DFT results

r2SCAN on r2SCAN+rVV10 geometries run on (2×1)-reconstructed Ge(100) surface with one Ge–OH and one Ge–H per dimer, all Ge–OH on the same side of the row, Cl atom (in ClF, which has no bond to the surface; bonded to F) of reacted ClF3 (split into ClF (with no bond to the surface) and 2 × F (on Ge)), adsorbate coverage of 0.78 per nm² (remark: other products may be lower) finished: Cl Bader charge (ground state) = 0.38 e